DFT results

Mo(110) surface with a 1/2 ML (2×1) oxygen overlayer in threefold sites, surface Mo atom (bonded to 2 O and 10 Mo, and to C of the adsorbate; 1.1 Å below the adsorbate-free surface's top heavy atom) beside the adsorbed product of the step InMe3 → InMe2* + Me*, at a coverage of 0.89/nm² by r2SCAN on r2SCAN+rVV10 geometries (remark: the product may have lower forms) → ground-state Bader charge of Mo 0.70 e, q$_{Bader}$(Mo) with the core hole (hole charge included) 0.24 e